First-principles data

compound & case & theory & remark & electric quadrupole coupling constant C_Q of the ²H nucleus [MHz] & EFG asymmetry parameter η \\
\hline
indium zinc oxide (amorphous, 1 In per 5 Zn) & H atom (neighbours Zn at 1.65 Å (which has 3 O), Zn at 1.72 Å (3 O), Zn at 2.11 Å (4 O); nearest O at 2.50 and 2.65 Å) at interstitial H (charge -1; as H on metal; nearest metals Zn at 1.7 Å, Zn at 1.7 Å, Zn at 2.1 Å, Zn at 2.6 Å and In at 3.1 Å) & r2SCAN & such values missed their lab check, which had only other elements; a learned potential made the glass; usually not the lowest form at this charge & 0.066 & 0.38 \\
amorphous In-Zn oxide (In:Zn = 2:1) & H atom (of a hydroxyl; nearest O at 0.983 and 1.78 Å; its O has In at 2.27 Å (which has 6 O), In at 2.31 Å (4 O), In at 2.32 Å (6 O)) at interstitial H (charge -1; as a hydroxyl; nearest metals Zn at 2.4 Å, In at 2.6 Å, In at 2.7 Å, Zn at 2.8 Å and In at 2.9 Å) & r2SCAN & such values missed their lab check, which had only other elements; a learned potential made the glass; it may ionize in a larger cell; metals trap two of the electrons, and in HSE06 such forms are almost never as stable as charge +1; includes a lasting rearrangement of the glass & 0.237 & 0.06 \\
glassy Ga$_2$O$_3$ & H atom (neighbours Ga at 1.69 Å (which has 3 O), Ga at 1.79 Å (3 O); nearest O at 2.66 and 2.82 Å) at an O vacancy holding one H (charge +1; as H on metal; the missing O was bonded to 3 Ga; nearest metals Ga at 1.7 Å, Ga at 1.9 Å, Ga at 2.8 Å, Ga at 2.9 Å and Ga at 3.2 Å) & LAK on r²SCAN geometries & such values missed their lab check, which had only other elements; a learned potential made the glass & 0.068 & 0.37 \\
amorphous Ga-Zn oxide (Ga:Zn = 1:5) & H atom (neighbours Zn at 1.66 Å (which has 3 O), Zn at 1.68 Å (4 O); nearest O at 2.61 and 2.78 Å) at interstitial H (charge -1; as H on metal; nearest metals Zn at 1.7 Å, Zn at 1.7 Å, Ga at 2.9 Å, Zn at 3.2 Å and Zn at 3.2 Å) & LAK on r²SCAN geometries & such values missed their lab check, which had only other elements; a learned potential made the glass; usually not the lowest form at this charge & -0.042 & 0.77 \\
gallium zinc oxide (amorphous, 1 Ga per 1 Zn) & H atom (neighbours Ga at 1.59 Å (which has 3 O), Ga at 2.14 Å (2 O); nearest O at 2.64 and 2.78 Å) at an O vacancy holding one H (charge -1; as H on metal; the missing O was bonded to 2 Ga and 1 Zn; nearest metals Ga at 1.8 Å, Ga at 1.8 Å, Zn at 2.4 Å, Zn at 3.0 Å and Zn at 3.3 Å) & r2SCAN & such values missed their lab check, which had only other elements; a learned potential made the glass; metals trap two of the electrons & 0.078 & 0.04 \\
amorphous oxide with a metal composition of In:Ga:Zn = 3:2:1 & H atom (neighbours Ga at 1.67 Å (which has 3 O), Ga at 1.68 Å (3 O); nearest O at 2.62 and 2.64 Å) at an O vacancy holding one H (charge -1; as H on metal; the missing O was bonded to 2 In and 2 Ga; nearest metals Ga at 1.7 Å, Ga at 1.9 Å, In at 2.9 Å, In at 3.4 Å and In at 3.4 Å) & LAK on r²SCAN geometries & such values missed their lab check, which had only other elements; a learned potential made the glass; it may ionize in a larger cell; metals trap two of the electrons, and in HSE06 such forms are almost never as stable as charge +1; includes a lasting rearrangement of the glass & 0.070 & 0.54 \\
amorphous oxide with a metal composition of In:Ga:Zn = 2:1:3 & H atom (of a hydroxyl; nearest O at 0.986 and 1.89 Å; its O has Zn at 1.97 Å (which has 4 O), Zn at 1.97 Å (4 O), Zn at 2.10 Å (4 O)) at interstitial H (charge +1; as a hydroxyl; nearest metals Zn at 2.4 Å, Zn at 2.5 Å, Zn at 2.6 Å, Ga at 2.9 Å and Zn at 3.2 Å) & LAK on r²SCAN geometries & such values missed their lab check, which had only other elements; a learned potential made the glass; includes a lasting rearrangement of the glass & 0.234 & 0.02 \\